| crystal | space group | system | method | remark | ionization energy [eV] |
|---|---|---|---|---|---|
| Ga₅N₂P₂Sb | R3m | (11-20) surface, film thickness 3.6 Å | BEEF-vdW | - | 5.48 |
| Cs₂MnF₂Cl₄ | I4/mmm | (100) surface, film thickness 6.9 Å | HISS | - | 8.18 |
| RhNbO₄ | - | (001) film, around 13 Å in thickness, indices relative to the ordered structure's axes, outermost O exchanged for S | r2SCAN | - | 5.93 |
| Na2AgPO4 | I-42m | (100) surface, 12.1 Å film | HSEsol | - | 5.72 |
| CdHgS₂ | P-4m2 | (100) surface, film thickness 18.6 Å | HISS | - | 6.61 |
| Sn₅S₆Se₄ | - | sheet | HSE12 | - | 6.96 |
| KCaSbI₆ | P312 | (11-20) surface, film thickness 11.8 Å | r2SCAN | - | 6.38 |
| Li₄CuNBr₂ | Immm | (100) surface, film thickness 7.3 Å | HISS+SOC | - | 4.52 |
| K₃NbSe₂Te₂ | Fmm2 | (110) surface, film thickness 20.2 Å | HISS | - | 5.85 |
| NaBi₃O₄Br₂ | Amm2 | (110) surface, film thickness 3.9 Å | HSE06 | - | 6.35 |
| TaVO₅ | P4/n | (100) surface, film thickness 3.4 Å | r2SCAN | doubtful: the cell's symmetry or starting geometry may have kept it from a lower structure | 6.79 |
| CsPbTlCl₆ | P312 | (11-20) surface, film thickness 7.2 Å | PBEsol | - | 6.99 |
| InAl₂P₂As | Cm | (010) surface, film thickness 6.0 Å | HSE06 | - | 5.90 |
| Fr₃OI | P6₃/mmc | (10-10) surface, film thickness 21.1 Å | HSE06 | - | 3.92 |
| Hf₂ZrS₄Se₂ | - | neutral V_Se center (next to 1 Hf and 2 Zr) in a sheet, 27 atoms per supercell | HSE12 | - | 5.06 |
| Be2Nd2SiO7 | P-421m | (100) surface, 3.7 Å film | HISS | - | 7.20 |